According to DFT-PBEsol, Nb2AsP (Pc) has a mean atomic volume of 16.3 Å^3/atom.